Computed values

Calculations on beta-silicon carbide with revPBE (remark: doubtful: it includes the strain energy of another functional's geometry) yield a ΔE (vs. P63mc phase) of 0.51 meV/atom.